DFT results

With GGA-PBEsol, we obtain for a substitutional chlorine impurity at the oxygen site in rutile tin dioxide [P42/mnm] (charge +1) (remark: its small supercell probably lowers the symmetry) a d(Cl–Sn) for the nearest Sn atom among the neighbours of Cl and of its original site of 2.37 angstrom, a Cl–Sn bond-stretching force constant (closest Sn atom among the neighbours of Cl and of its original site) of 8.6 eV/Å², a length of each of the 2nd through 3rd shortest Cl–Sn contacts, counting neighbors of Cl and of its unrelaxed position of 2.42 angstrom, a Cl–Sn stretching force constant for the 2nd to 3rd nearest Sn atoms among the neighbors of Cl and of its initial site of 7.2 eV/Å², a d(Cl–O) for the nearest O atom among the neighbours of Cl and of its original site of 2.76 angstrom and a Cl–O bond-stretching force constant (closest O atom among the neighbours of Cl and of its original site) of 3.7 eV/Å².